With DFT (r2SCAN), we obtain for Pd2S3Sr (No. 92) a distance to the next valence band of 0.02 eV. Calculations on AsBiCa4O (No. 107) with DFT (r2SCAN) yield a distance to the next valence band of 0.00 eV.